Calculated properties

crystal & space group & method & result \\
\hline
hafnium iron phosphide HfFeP & Pnma & r²SCAN & ωp 2.13 eV; root-mean-square Fermi velocity 2.60 ×10⁵ m/s; resistivity–mean free path product (ρλ) 29.9 ×10⁻¹⁶ Ω m²; ħω_p,min 1.84 eV; maximum plasma frequency 2.33 eV; resistivity–mean free path product along the best axis 25.8 ×10⁻¹⁶ Ω m² \\
SrCaIr2Si2 & P4mm & r²SCAN & Ir–Si nearest-neighbor distance 2.40 Å; Ca–Si nearest-neighbor distance 3.09 Å; Sr–Si nearest-neighbor distance 3.22 Å \\
CrSnSe3 & R-3 & r2SCAN+rVV10 & E_f -0.54 eV/atom \\
CoPd4Pt5 & P4/mmm & r²SCAN & Fermi-level DOS including spin-orbit effects 1.30 per eV per atom \\
C7H8BrNO & P-1 & r2SCAN+rVV10 shifted to the HSE06 gap & refractive index extrapolated to infinite wavelength 1.76; ε_inf 3.10; RI at 589 nm 1.81; double refraction at long wavelengths 0.284; birefringence value (Δn) at λ = 589 nm 0.315; Abbe number Vd 23 \\
Ca3Ir(CN)3 & P63/m & r²SCAN & energy above the ground-state hull 13 meV atom⁻¹; cohesive energy 5.81 eV/atom; crystallographic density Dx 4.03 g cm⁻³; formation enthalpy with spin-orbit coupling -0.752 eV/atom \\
InBiPo & Pnma & r2SCAN+rVV10 & occupation n_5s per In atom 1.3; occupied In 5s band center relative to the valence band maximum -5.44 eV; occupation n_5p per In atom 1.7; occupation n_6s per Bi atom 1.8; occupied Bi 6s band center relative to the valence band maximum -10.54 eV; occupation n_6p per Bi atom 3.1 \\
magnesium zirconium tantalum nitride Mg4ZrTa3N8 & R-3m & r²SCAN & Vzz(Zr) -0.45 ×10²¹ V/m²; EFG asymmetry parameter η at the Zr site 0.00; Zr NQCC (absolute value) 1.92 MHz; position of the highest-frequency peak in the zirconium NQR spectrum 0.577 MHz; Vzz(Ta) -5.61 ×10²¹ V/m²; EFG asymmetry parameter η at the Ta site 0.79 \\
C17H19MnO2 & P-1 & r2SCAN with spin–orbit coupling & spin splitting of the valence band 0.00 meV; linear spin-splitting coefficient for holes 0.00 eV Å; conduction-electron spin splitting 0.00 meV; spin-splitting coefficient α for conduction electrons 0.00 eV Å \\
lithium mercury gallium fluoride LiHgGaF6 & P-31c & HSE06 & theoretical smallest direct band-gap energy Eg,dir 4.75 eV; theoretical SOC-corrected band gap 4.63 eV; theoretical minimum direct band gap with spin-orbit coupling 4.63 eV \\
Zr5Zn4In intermetallic & P4/mmm & r²SCAN & mean atoms-in-molecules (AIM) charge on Zr 1.04 e; mean atoms-in-molecules (AIM) charge on Zn -1.07 e; mean atoms-in-molecules (AIM) charge on In -0.92 e \\
barium lanthanum tantalum oxide Ba2LaTaO6 & R-3 & r²SCAN & density of states effective mass for electrons 1.9 mₑ; conduction band effective density of states Nc at 300 K 6.4e+19 per cm³; energy separation to the next conduction band 0.10 eV; hole effective mass mh* 3.0 mₑ; hole density-of-states effective mass 11 mₑ; VB effective density of states at 300 K 9e+20 per cm³ \\